Simulation summary

formula, space group, system, method, relative DMFT spectral weight of the magnetic ions at the poorer gap edge (taken as 0 for no gap or a gap set by a wide band) [%], mean persistent Mn moment (DMFT) [μB]
Mg4MnO5, I4/m, "double counting: following, kelvin: 600", PBEsol+DMFT at 600 K, 0.0, 4.8
Ti2MnZnO6, R3, -, PBEsol+DMFT at 600 K, 0.0, 4.8